Task: estimate the ωB97M-V//ωB97X-D3(BJ) result for the ionizing collision of an electron with a free AlCl(NCO) molecule producing Al(NCO) + Cl⁺ + 2e (remark: not checked against measurements).
Answer: thermodynamic energy threshold E_thr at 0 K 15.89 eV

Q: What does r²SCAN+rVV10 give for Pd adatom on free-standing N-doped monovacancy graphene, with the 3 atoms around the C vacancy replaced by N (remark: not checked against measurements)?
A: The ΔE‡ for passage through the sheet, relative to the landing site is 2.87 eV.

Q: What does PBEsol on rescaled r²SCAN geometries give for a freestanding (100) thin film (t = 1.28 nm) of NiSi (Pnma) ([010] transport at 300 K, 20 atomic layers, two Si-terminated surfaces with an as-cut outer Si–Ni interlayer distance of 0.87 Å) (remark: not checked against measurements)?
A: The ballistic conductance per unit width is 8.75 G₀/nm, the ballistic conductance per unit area is 0.531 ×10¹⁵ S/m², the per-area ballistic conductance ratio (G/A)/(G/A)_bulk is 0.920 and the conductivity ratio σ/σ_bulk assuming equal, constant relaxation times is 0.587.

Task: estimate the r2SCAN result for an O atom (bonded to 1 Ga and 3 Zn at 1.81 to 2.07 Å) in a-InGaZnO (In:Ga:Zn = 2:1:2) (pristine, quenched model 1) (remark: such values missed their lab check; a learned potential made the glass).
Answer: C_Q (e²qQ/h) of ¹⁷O 2.64 MHz and quadrupolar asymmetry 0.83